DFT results

1. diamond cubic Si (Fd-3m), Te on Si's site, charge +1, spin 1/2, about Td symmetry, nucleus: Si with 4 Si at 2.36 Å, 4.26 Å from the atom with the most spin, mean of 12 alike: PBEsol on HSE06 geometries (remark: probably depends on the cell's size; sensitive to the k-mesh) Voronoi spin population of the atom 0.002 electrons
2. 4H-SiC, Fe interstitial (Fe<sub>i</sub>), 4H polytype, charge -1, spin 1/2, about C1 symmetry, nucleus: Si with 4 C at 1.78 to 1.90 Å, 3.8 Å from the atom with the most spin: DFT-HSE06 Voronoi spin population of the atom -0.003 electrons, s-orbital spin population in the atom's PAW sphere 0.003 electrons, integrated p spin density inside the atomic PAW sphere 0.002 electrons, d-projected spin magnetization within the atom's PAW sphere -0.001 electrons
3. monoclinic HfO<sub>2</sub>, F-on-O substitution paired with an O vacancy defect (FO–VO), charge 0, spin 1/2, on the O site with 4 Hf at a mean 2.20 Å and the O site with 3 Hf at a mean 2.08 Å, about C1 symmetry, nucleus: F with 3 Hf at 2.13 to 2.26 Å, part of the defect, 2.21 Å from the atom with the most spin: DFT-HSE06 Voronoi spin population of the atom 0.049 electrons, integrated p spin density inside the atomic PAW sphere 0.007 electrons